First-principles data

Task: estimate the r²SCAN+rVV10 result for CsP [P212121].
Answer: m_e* 0.63 mₑ

Q: What does r2SCAN give for rhombohedral Sr6CaZr(BO3)6 [#148]?
A: The m_e* is 12.00 mₑ.

Q: What does r²SCAN+rVV10 give for monoclinic C10H17NO6 [#4]?
A: The m_e* is 41.00 mₑ.

Q: What does r2SCAN give for orthorhombic La(OH)2Cl [#62]?
A: The m_e* is 3.00 mₑ.

Task: estimate the r²SCAN+rVV10 result for monoclinic Rb2YGaBr6 [#14].
Answer: m_e* 0.96 mₑ

Q: What does r2SCAN give for cubic KMgBO3 [#198]?
A: The m_e* is 0.55 mₑ.

Task: estimate the r²SCAN+rVV10 result for trigonal InSnS3 [#162].
Answer: m_e* 0.19 mₑ

Task: estimate the r²SCAN+rVV10 result for rhombohedral KAuCl2 [#166].
Answer: m_e* 0.69 mₑ

Task: estimate the r²SCAN+rVV10 result for monoclinic K3SmAs2S8 [#15].
Answer: m_e* 1.00 mₑ

Task: estimate the r²SCAN+rVV10 result for monoclinic Tl5IF4 [#12].
Answer: m_e* 0.32 mₑ

Q: What does r²SCAN+rVV10 give for POF [P21]?
A: The m_e* is 1.70 mₑ.

Task: estimate the r²SCAN+rVV10 result for Ag2SiTe2Se [Cmc21].
Answer: m_e* 0.15 mₑ

Task: estimate the r²SCAN+rVV10 result for monoclinic RuHCl5 [#15].
Answer: m_e* 8.10 mₑ

Q: What does r2SCAN give for cubic Cs2PbPdF6 [#225]?
A: The m_e* is 13.00 mₑ.

Task: estimate the r2SCAN result for Ac2AlRhO6 [Fm-3m].
Answer: m_e* 0.77 mₑ

Task: estimate the r²SCAN+rVV10 result for K3LaU2S6 [C2/m].
Answer: m_e* 0.34 mₑ